Calculations on hydrogen interstitial near the interface between monoclinic HfO₂(001) and amorphous SiO₂ (3.4 Å deep in the amorphous SiO₂ measured from interface #2, number of bonds: 1 to O for charge +1 e, 1 to Si for charge -1 e) with TASK (remark: one site in one model; a metastable level in HSE06; the same calculation in HSE06 missed its lab check) yield an ε(0/-1) − E_VBM (monoclinic HfO₂) of 2.09 eV.